Computed values

rVV10 predicts that SrBi2O4 (space group C2/m) (+1.5% biaxial strain parallel to (100), zero out-of-plane strain) has an energy relative to the unstrained cell of 2.459 meV/atom and a mean in-plane stress, positive in tension of 1.372 GPa.

DFT-r2SCAN predicts that CsRbAuF6 (space group Cm) (under biaxial strain of +1% in the (010) plane) has an energy relative to the unstrained cell of 0.481 meV/atom and a mean in-plane stress, positive in tension of 0.403 GPa.

rVV10 predicts that HgB2C8N8 (space group P-3m1) (under biaxial strain of +1.5% in the (0001) plane) has an energy relative to the unstrained cell of 0.925 meV/atom and a mean in-plane stress, positive in tension of 0.594 GPa.

PBEsol+D3(BJ) gives Cs2SrF4 (space group I4/mmm) (under biaxial strain of +1% in the (001) plane) an energy relative to the unstrained cell of 1.351 meV/atom and a mean in-plane stress, positive in tension of 0.955 GPa.

rigid-ion Morse (force field) gives thortveitite-type Sc2Ge2O7 (under biaxial strain of -3% in the (100) plane) an energy relative to the unstrained cell of 18.83 meV/atom and a mean in-plane stress, positive in tension of -8.076 GPa.

r2SCAN+rVV10 predicts that Ga9NAs8 (space group P31m) (+2.4% biaxial strain parallel to (10-10), zero out-of-plane strain) has an energy relative to the unstrained cell of 13.89 meV/atom and a mean in-plane stress, positive in tension of 4.239 GPa.

DFT-r2SCAN predicts that high-pressure clinoenstatite (MgSiO3) (-2.25% biaxial strain parallel to (001), zero out-of-plane strain) has an energy relative to the unstrained cell of 10.10 meV/atom and a mean in-plane stress, positive in tension of -7.589 GPa.

DFT-r2SCAN predicts that rock salt MgSe ([111] axis strained by -2.25%, remaining dimensions unchanged) has an energy relative to the unstrained cell of 4.432 meV/atom and a uniaxial stress, positive in tension of -3.087 GPa.

MEAM (force field) gives Ti3Pd5 (space group P4/mmm) (+1.6% biaxial strain parallel to (110), zero out-of-plane strain) an energy relative to the unstrained cell of 9.086 meV/atom and a mean in-plane stress, positive in tension of 5.706 GPa.

DFT-r2SCAN gives BaTeSe2 (space group P4mm) (under biaxial strain of -1% in the (001) plane) an energy relative to the unstrained cell of 2.867 meV/atom and a mean in-plane stress, positive in tension of -1.472 GPa.

PET-OMAD-S (machine-learned potential) gives Co2PtNiAlSi (space group I212121) (-0.5% biaxial strain in the (100) plane) an energy relative to the unstrained cell of 0.499 meV/atom and a mean in-plane stress, positive in tension of -1.221 GPa.

DFT (LDA) predicts that KZrF5 (space group Immm) (-1.5% biaxial strain parallel to (001), zero out-of-plane strain) has an energy relative to the unstrained cell of 3.955 meV/atom and a mean in-plane stress, positive in tension of -2.402 GPa.

MACE-MPA-0 (machine-learned potential) predicts that MgCdZnO3 (space group P-3m1) (-1% uniaxial strain parallel to [0001]) has an energy relative to the unstrained cell of 0.718 meV/atom and a uniaxial stress, positive in tension of -2.061 GPa.

optB88-vdW predicts that Ca2Sn3O8 (space group C2/m) (-1% uniaxial strain parallel to [010]) has an energy relative to the unstrained cell of 0.719 meV/atom and a uniaxial stress, positive in tension of -1.594 GPa.

DFT-r2SCAN predicts that BeMgZn2S4 (space group P-42m) (-1.5% biaxial strain parallel to (100), zero out-of-plane strain) has an energy relative to the unstrained cell of 4.580 meV/atom and a mean in-plane stress, positive in tension of -2.674 GPa.

MACE-MPA-0 (machine-learned potential) predicts that LaPtSbO6 (space group P312) (under biaxial strain of -1.6% in the (0001) plane) has an energy relative to the unstrained cell of 4.887 meV/atom and a mean in-plane stress, positive in tension of -3.470 GPa.

LAK gives PbGe8Si3 (space group P3m1) (sheared by +0.75% between the [1-100] and [11-20] axes) an energy relative to the unstrained cell of 0.226 meV/atom and a shear stress of 0.392 GPa.

PET-OMAD-S (machine-learned potential) predicts that Sn3Ge4C (space group P3m1) (+2% uniaxial strain along [0001]) has an energy relative to the unstrained cell of 3.357 meV/atom and a uniaxial stress, positive in tension of 2.197 GPa.

rVV10 gives ordered Sb2S1.5Se0.5Te (space group R3m) (sheared by +3.6% between the [11-20] and [1-100] axes) an energy relative to the unstrained cell of 2.865 meV/atom and a shear stress of 0.892 GPa.

r2SCAN+D4 gives Ag3SO4F (space group P-43m) (-1% uniaxial strain parallel to [110]) an energy relative to the unstrained cell of 0.103 meV/atom and a uniaxial stress, positive in tension of -0.246 GPa.

r2SCAN+rVV10 predicts that SiC (space group P-6m2) (-2% uniaxial strain along [0001]) has an energy relative to the unstrained cell of 0.628 meV/atom and a uniaxial stress, positive in tension of -0.665 GPa.

DFT (LDA) gives chalcopyrite MgSiAs2 (under biaxial strain of -1% in the (110) plane) an energy relative to the unstrained cell of 1.476 meV/atom and a mean in-plane stress, positive in tension of -0.985 GPa.

DFT-PBEsol gives ordered Cd0.4Zn0.6S0.6Se0.4 (space group Imm2) (under biaxial strain of +3% in the (010) plane) an energy relative to the unstrained cell of 14.08 meV/atom and a mean in-plane stress, positive in tension of 3.289 GPa.

DFT (LDA) predicts that LaGaSe2 (space group P21) (under biaxial strain of +1% in the (001) plane) has an energy relative to the unstrained cell of 1.808 meV/atom and a mean in-plane stress, positive in tension of 1.297 GPa.